Formula; Symmetry; Case; Functional; Remark; Substitutional energy [eV]
ordered W₀.₅Mo₀.₅N; P3m1; substitutional oxygen impurity at the nitrogen site (O_N) (site 3 of 4), 1-in-16 replacement; r2SCAN+D3(BJ)-ATM; -; -0.97
Al₆P₂NAs₃; P31m; substitutional tin impurity at the aluminum site (Sn_Al) (site 1 of 3), 1-in-18 replacement; PBEsol+D3(BJ); doubtful: it includes the strain energy of another functional's geometry; 2.14
HgZn2SeTe2; Cm; Ag substituting for Hg, under +4.5% of biaxial strain in the (10-10) plane (on the ordered crystal's own axes), 1 in 4; PET-OMat-S (machine-learned potential); -; 0.35
ZrTiO4; C2/m; Sb substituting for Ti, 1 in 6; SevenNet-0 (machine-learned potential); -; 5.33
ordered Zr₀.₅Ti₀.₅Se₂; -; substitutional antimony impurity at the selenium site (Sb_Se) (next to 2 Ti and 1 Zr) in a sheet, 1-in-24 replacement; PET-OMat-S (machine-learned potential); -; 2.09
HfSiC₂; R3m; substitutional bismuth impurity at the hafnium site (Bi_Hf), biaxially strained by +2.25% in the ordered crystal's own (0001) plane, 1 out of 7; LDA; doubtful: it includes the strain energy of another functional's geometry; 4.04
GeSi2C2Sn; P3m1; P substituting for Si (next to 4 C), 1 in 8; LDA; doubtful: it includes the strain energy of another functional's geometry; 1.63
diantimony triselenide (Sb₂Se₃); Pnma; substitutional iodine impurity at the selenium site (I_Se) (2-fold site), 1-in-24 replacement; PBE+D3(BJ); -; 0.31
zinc-blende aluminium nitride; -; substitutional sulfur impurity at the nitrogen site (S_N), 1-in-27 replacement; r²SCAN; doubtful: it includes the strain energy of another functional's geometry; 3.92
ordered MoS₁.₅Te₀.₅; P6̄m2; substitutional antimony impurity at the tellurium site (Sb_Te), 1-in-6 replacement; PBE+D3(BJ); -; 0.48
In₂TlNaC₂; P6̄m2; substitutional cadmium impurity at the thallium site (Cd_Tl), 1-in-4 replacement; PET-OMat-S (machine-learned potential); -; 0.41
Al₄Ga₃As₇; Cm; substitutional tin impurity at the gallium site (Sn_Ga) (site 2 of 3), 1-in-9 replacement; PBEsol; doubtful: it includes the strain energy of another functional's geometry; 1.23
ordered W₀.₂₅Mo₀.₇₅S₂; Pmm2; substitutional selenium impurity at the sulfur site (Se_S) (site 3 of 4), 1-in-16 replacement; PET-OMAD-S+D3(BJ) (machine-learned potential); -; 0.65
Zn₃S₂Se; P3m1; substitutional indium impurity at the zinc site (In_Zn) (site 6 of 6), 1-in-18 replacement; PET-OMat-S+D3(BJ) (machine-learned potential); -; 1.26
Ga₂InSc₃N₆; P3m1; substitutional oxygen impurity at the nitrogen site (O_N) (site 5 of 6), 1-in-24 replacement; MACE-MPA-0 (machine-learned potential); -; -2.84
GeBi₂Sb₂Te₇; P3m1; substitutional bromine impurity at the tellurium site (Br_Te) (site 2 of 7), 1-in-21 replacement; MACE-MPA-0 (machine-learned potential); doubtful: it includes the strain energy of another functional's geometry; -0.52